First-principles data

Formula  Case  Functional  Remark  E_v of the slab's upper half relative to E_vac [eV]  Local LUMO energy in the slab's upper half (vacuum level as zero) [eV]
β-Si3N4(10-10) bearing 4.5 NH2 and 4.5 NH per nm², following the adsorption of 4.5 HF per nm²  surface area of 1.32 nm² per cell  HSE06//r2SCAN+rVV10  -  -5.46  -0.66
(0001)-oriented GaN with NH2 (θ = 0.75) and NH3 (θ = 0.25) preadsorbed on separate top Ga atoms, plus HF adsorbed at an areal density of 5.7 × 10¹⁴ cm⁻²  surface area of 1.05 nm² per cell  HSE06//r2SCAN+rVV10  the polar slab has an unscreened field  -6.17  -1.99
initially bare Cu2O(111) with 4.8 O per nm² removed and 2 Cl put in place of each  surface area of 1.24 nm² per cell  HSE06//r2SCAN+rVV10  a rebuilt layer, which a real surface needn't reach  -6.73  -4.23
bare buckled-dimer Si(100), p(2×2) cell, following sulfur adsorption to 13.5 × 10¹⁴ cm⁻²  surface area of 1.18 nm² per cell  HSE06//r2SCAN+rVV10  a rebuilt layer, which a real surface needn't reach; r2SCAN+rVV10 missed its lab check on level shifts  -6.05  -4.29
half-OH, half-H terminated Ge(100)-(2×1) surface (one of each per dimer, every OH on the same side of the row) with F in place of 3.1 OH per nm²  surface area of 1.28 nm² per cell  HSE06//r2SCAN+rVV10  r2SCAN+rVV10 missed its lab check on level shifts  -6.30  -4.53
hexagonal La2O3(0001) dosed from the pristine state to 1.7 adsorbed HBr per nm²  surface area of 1.20 nm² per cell  r2SCAN+rVV10  -  -6.17  -2.03
amorphous Si2N2O with NH2 (1.7 nm⁻²), OH (3.4 nm⁻²) and NH (3.4 nm⁻²), after adsorption of HF at 5.1 nm⁻²  surface area of 1.18 nm² per cell  HSE06//r2SCAN+rVV10  a rebuilt layer, which a real surface needn't reach; one patch of a glass that a learned potential made; the starting surface has a lower form  -6.67  -0.91
initially bare diamond(100), with symmetric dimers (2×1), after adsorbing 4.0 HF per nm²  surface area of 1.01 nm² per cell  HSE06//r2SCAN+rVV10  r2SCAN+rVV10 missed its lab check on level shifts; r2SCAN+rVV10's magnetism here may be an artefact  -6.83  -3.37